DFT results

When one NO molecule in OSG (SiCOH) with two methyl groups per three Si atoms (modeled as Si<sub>27</sub>C<sub>18</sub>O<sub>45</sub>H<sub>54</sub>) (bottleneck of one cell, d(center–nearest atom) = 1.74 Å in the unperturbed host, guest–host d<sub>min</sub> = 2.51 Å for O···H) is calculated with PBE0-D3(BJ) on r2SCAN+rVV10 geometries (remark: not checked against measurements; the glass is a bond-switching model; the search can miss sites where the gas takes an electron or reacts; what the saddle joins is unconfirmed; a structure isn't fully relaxed; the top is approximate, as no saddle converged), the migration energy E<sub>m</sub> (deepest site to the peak of the lowest-barrier path across the glass) is 0.11 eV.

When the HF-promoted aqueous-phase hydrolysis of the Si-O linkage in the Si(OSiH<sub>3</sub>)(OH)<sub>2</sub>-OSiH<sub>3</sub> cluster representing SiO<sub>2</sub> (plus 3 explicit H2O, etchant conc. 1 M, proceeding associatively on a path other than the lowest found) is calculated with r2SCAN-D4/SMD//B3LYP-D4 (remark: this method missed its lab check), the Gibbs free energy barrier at 25 °C (largest rise from the reactants or any preceding minimum) is 83.1 kJ/mol.

We ran r2SCAN+rVV10 on HfO<sub>2</sub>:Sc (Pca2₁, 6.25% cation-site substitution, 1.56% of O sites vacant for charge balance) ((111)-oriented film at -2% biaxial strain, single Hf<sub>30</sub>Sc<sub>2</sub>O<sub>63</sub> special quasirandom structure) and found that its CN_eff(Sc) is 6.3, its mean Sc bond length is 2.121 angstrom, its CN_eff(Hf) is 6.7, its mean Hf bond length is 2.114 angstrom, its CN_eff(O) is 3.4 and its mean O bond length is 2.113 angstrom.

When an O atom (bonded to 2 In and 1 Ga at 1.85 to 2.14 Å) in amorphous oxide with a metal composition of In:Ga:Zn = 4:1:1 (quenched structure 2, no defects) is calculated with LAK on r2SCAN geometries (remark: such values missed their lab check; a learned potential made the glass), the electric quadrupole coupling constant C_Q of the O-17 nucleus is 4.43 MHz.

We ran r2SCAN+rVV10 on the etch step (*N)2(*NH)Si(SH) + HF(g) + H2O(g) → (*N)2(*NH)SiF + H2O(g) + H2S(g) (HF replacing SH, with H2O as the proton's relay) on β-Si<sub>3</sub>N<sub>4</sub>(0001) with a mixed termination of 6.0 NH<sub>2</sub> nm⁻² and 6.0 NH nm⁻² (1.50 nm² surface cell) and found that its slab HOMO energy vs. vacuum before the reaction step is -4.55 eV, its lowest unoccupied level of the slab relative to the vacuum level before reaction is -0.64 eV and its μ<sub>⊥</sub>(TS) − μ<sub>⊥</sub>(initial surface) per cell, positive toward the vacuum is 0.08 e Å.

When AuCu3-type Pd<sub>3</sub>Sc is calculated with r2SCAN with spin–orbit coupling (remark: not checked against measurements), the dimensionless electron–phonon coupling λ<sub>el</sub>-ph is 0.247, the transport e-ph coupling strength λ<sub>tr</sub> is 0.269 and the ω<sub>log</sub> is 13.1 meV.

When dissociative electron ionisation of isolated CH<sub>2</sub>SiH<sub>3</sub> (products: SiH<sub>3</sub>, CH<sub>2</sub>⁺, 2 e⁻) (parent molecule: silylmethyl radical) is calculated with ωB97M-V//ωB97X-D3(BJ) (remark: not checked against measurements), the 0 K thermochemical threshold energy is 14.49 eV.

We ran ωB97X-D3(BJ) on the transition state of the gas-phase silylation Mo((CH3)3CN)2(N(CH3)2)2 + SiH4 → Mo((CH3)3CN)2(N(CH3)2)(SiH3) + HN(CH3)2 (on the singlet potential energy surface) and found that its imag. freq. (abs. value) is 102 cm⁻¹ and its total Hirshfeld charge of the reactant 1 fragment is 0.44 e.

When the C interstitial (C<sub>i</sub>) in beta-gallium(III) oxide (spin magnetic moments of 1 and 0 μB in charge states +1 and 0, respectively, metastable in charge state +1) is calculated with r²SCAN (remark: one charge is never the lowest (negative U)), the configuration coordinate displacement ΔQ for the +1/0 transition is 2.22 amu^½ Å and the maximum displacement of any atom between the q = +1 and q = 0 geometries is 0.17 angstrom.

We ran r²SCAN on a pair made of a Zn vacancy and Sn incorporated on the Zn sublattice (VZn–SnZn) in zincite (zinc(II) oxide) (charge 0, atom: O with 3 Zn at 1.88 to 1.89 Å, 2.1 Å from the defect) and found that its O Bader charge q (ground state) is -1.24 e and its change in O Bader charge relative to the perfect crystal is 0.03 e.

We ran rev-vdW-DF2 on the reaction CH3CHCHC* → CH3CCHC* + H* on Ni(111) (remark: this method missed its lab check) and found that its reaction barrier measured from the adsorbed reactant is 0.56 eV.

When one H2O molecule in organosilicate glass (SiCOH) with CH3/Si = 1/3 (Si<sub>30</sub>C<sub>10</sub>O<sub>55</sub>H<sub>30</sub> model) (at the migration bottleneck of one glass model, inside a ring with 13 Si and 13 O members, centred 1.35 Å from the nearest atom before gas insertion, tightest contact 1.80 Å from guest H to host O) is calculated with r2SCAN+rVV10 (remark: not checked against measurements; the glass is a bond-switching model; one of the path's saddles is unconfirmed, so the barrier may be too low; a lower path may be missing), the permeation barrier (highest point on the lowest-barrier path through the glass, relative to the free gas) is -0.03 eV, the migration energy E<sub>m</sub> (deepest site to the peak of the lowest-barrier path across the glass) is 0.48 eV and the ΔZPE (permeation barrier) is 0.09 eV.

We ran r2SCAN on HSE06 geometries on an O vacancy (VO) in zircon-type ZrSiO<sub>4</sub> (charge -1, spin 1/2, about Cs symmetry, nucleus: Zr with 7 O at 2.21 to 2.37 Å, with the most spin) (remark: hardly checked against measurements for such a metal; much of the isotropic part may be the PAW potential's error; the isotropic part is numerically unsure by about 3 MHz; the orbital term is left out, and may be large; the isotropic part lacks core polarization; in a test radical the isotropic part was over 25% off the all-electron value) and found that its isotropic hyperfine parameter a for zirconium-91 is 124 MHz.

We ran ωB97M-V without VV10//ωB97X-D3(BJ) on gaseous FeBr(CO) (name: bromo(carbonyl)iron) (remark: not checked against measurements) and found that its α<sub>iso</sub> (static, electronic) is 11.0 Å³.

When acetylacetone (enol) adsorbed on bare α-MoO3(010) (associative (non-dissociative) adsorption at 0.77 nm⁻²) is calculated with HSE06-D3//r2SCAN+rVV10, the adsorption energy E<sub>ads</sub> (negative = exothermic) is -0.40 eV.

We ran ωB97M-V/C-PCM//B3LYP-D4 on the oxidation of the Si–Si bond in the silicon cluster model SiF<sub>3</sub>–Si(SiH<sub>3</sub>)<sub>3</sub> by aqueous peracetic acid (1 M etchant, +3 explicit H2O, multi-step oxidation) (remark: this method missed its lab check) and found that its Gibbs free energy barrier at 25 °C (largest rise from the reactants or any preceding minimum) is 59.7 kJ/mol and its log10 of the reaction rate per bond in 1/s from the Eyring equation at 25 °C with 1 M etchant is 2.3.

When the aqueous cleavage of the Si-O bond of Si(OSiH3)F2-OSiH3 (a cluster model of SiO2) by water (helped by NH4⁺) (3 further explicit waters, etchant at 1 mol/L, associative path) is calculated with r2SCAN-D4/SMD//B3LYP-D4 (remark: this method missed its lab check), the ΔG of the reactant complex vs. separated reactants (25 °C) is 32.6 kJ/mol, the Gibbs free energy change at 25 °C from the separated reactants to transition state 1 (Si-O bond-forming step) is 45.4 kJ/mol, the Gibbs free energy at 25 °C of adduct intermediate Int1 referenced to the infinitely separated reactants is 37.0 kJ/mol, the G<sub>rel</sub> of the 2nd TS (H transfer, 25 °C, reference: reactants at infinite separation) is 34.9 kJ/mol, the G(INT2, adduct) − G(separated reactants) at 25 °C is 30.7 kJ/mol and the Gibbs free energy of the third intermediate (adduct) relative to the separated reactants at 25 °C is 44.1 kJ/mol.

We ran harmonic transition-state theory on RPBE//rev-vdW-DF2 on *COH → *CO + *H on C54-TiSi<sub>2</sub>(111) (Si-terminated) and found that its log10(k<sub>f</sub>/s⁻¹) at 200 °C is 6.6, its log10(k<sub>f</sub>/s⁻¹) at 300 °C is 7.6, its log10(k<sub>f</sub>/s⁻¹) at 400 °C is 8.4 and its common logarithm of the rate constant of the back reaction in s⁻¹ per site, at 300 °C and unit coverages is -4.3.

We ran RPBE//rev-vdW-DF2 on the reaction Ru(cymene)(chd)* + O* → Ru(cyclo[C(C(CH3)2)CHCHC(CH3)CHCH])(chd)* + OH* on Ru(10-11) (chd: 1,3-cyclohexadiene, cymene: p-cymene) (remark: this method puts whole depositions too far uphill) and found that its reaction energy E<sub>rxn</sub>, non-interacting separate adsorbates is -1.13 eV.

We ran one-shot HSE06 on r2SCAN+rVV10 orbitals and geometries on a free-standing (010) film of 6 cation layers cut from monoclinic (P21/c) HfO2 (with 1 NH3 taken up on each face per 26 Å² cell) (remark: this method missed its lab check; sensitive to the arrangement of H; the k-mesh can miss a band edge) and found that its ionisation potential from the bulk valence band maximum averaged over the two faces is 7.39 eV.

We ran r2SCAN+rVV10 on the removal of one surface atom as H2O(g) on initially bare α-Al<sub>2</sub>O<sub>3</sub>(0001) slab carrying 5.1 adsorbed HF per nm² (1.37 nm² surface cell) (remark: not checked against measurements; a rebuilt layer, which a real surface needn't reach; an upper bound) and found that its minimum removal energy over the sites sampled, any ligands coming from the surface is 2.86 eV.

When the gas-phase dissociative electron attachment e⁻ + LaCp3 → LaCp2⁻ + Cp is calculated with B2GP-PLYP-D3(BJ)//ωB97X-D3(BJ) (remark: not checked against measurements; a ground state's spin is unsure), the 0 K thermochemical threshold energy is 3.99 eV.

When an O atom (neighbours Ga at 1.93 Å (which has 6 O), Zn at 1.94 Å (5 O), In at 2.07 Å (5 O)) in amorphous InGaZnO<sub>4</sub> (a-InGaZnO<sub>4</sub>) (quenched structure 5, no defects) is calculated with r2SCAN ΔSCF (remark: not checked against measurements; a learned potential made the glass), the O 1s binding energy relative to the average for oxygen in the defect-free film is -0.72 eV.

We ran r2SCAN+rVV10 on one Br atom on suspended graphene with a hexagonal hexavacancy whose 6 edge carbons are substituted with N (at the penetration transition state) (remark: the spin state depends on the k-mesh) and found that its total m<sub>spin</sub> is 2.01 μB.